{"compound": "perovskite SrTiO3 with 2 Hf for Ti in 8 formula units", "system": "one quasi-random cell, stress-free, space group Cmc21, pseudocubic axes a ≤ b ≤ c", "method": "LDA", "remark": "the same calculation in r2SCAN+rVV10 missed its lab check; functionals give different space groups; the cell is polar, so this may be a frozen ferroelectric's response; omits the quantum motion that keeps real SrTiO3 non-polar", "soft-mode frequency along a [cm-1]": 38, "soft-mode frequency along b [cm-1]": 38, "soft-mode frequency along c [cm-1]": 142, "soft-mode share of the ionic permittivity along a": 0.63, "soft-mode share of the ionic permittivity along b": 0.63, "soft-mode share of the ionic permittivity along c": 0.37}